Nb2Fe3Si in P63/mmc, #194 | r²SCAN | states at the Fermi level per eV per atom of its element (Nb 4d): 1.27 | states at the Fermi level per eV per atom of its element (Fe 3d): 0.81 | states at the Fermi level per eV per atom of its element (Si 3p): 0.17
TlSrCrF6 in Imma, #74 | HSE | computed band gap: 4.41 eV
Sc3O2S2 in C2/m, #12 | r²SCAN | states at the Fermi level: 0.39 per eV per atom
SrPt2Sb2 in I4/mmm, #139 | r²SCAN | plasma frequency: 4.91 eV | rms Fermi velocity: 7.82 ×10⁵ m/s | resistivity times mean free path: 16.3 ×10⁻¹⁶ Ω m² | lowest plasma frequency: 4.82 eV | highest plasma frequency: 5.07 eV | resistivity times mean free path along best axis: 15.6 ×10⁻¹⁶ Ω m²
Sn2AsSe in I41/amd | r2SCAN+rVV10 | interband ε2 (3 eV): 18 | interband ε2 (5 eV): 3.7
CuAl2 in Pnma | r²SCAN | field gradient Vzz (Cu): -1.73 ×10²¹ V/m² | field gradient's asymmetry (Cu): 0.89 | quadrupole coupling size (Cu): 9.19 MHz | highest NQR line (Cu): 5.17 MHz
Zr2Pt9In in P4/mmm, #123 | r²SCAN | electrons per atom (filled shells, Zr 4d): 2.9 | band centre from the Fermi level (filled shells, Zr 4d): -3.77 eV | electrons per atom (filled shells, Pt 5d): 9.0 | band centre from the Fermi level (filled shells, Pt 5d): -3.47 eV | electrons per atom (filled shells, In 5s): 1.2 | band centre from the Fermi level (filled shells, In 5s): -6.33 eV
LiVO2(TeO3) in P212121 | r²SCAN | distance to the next valence band: 0.03 eV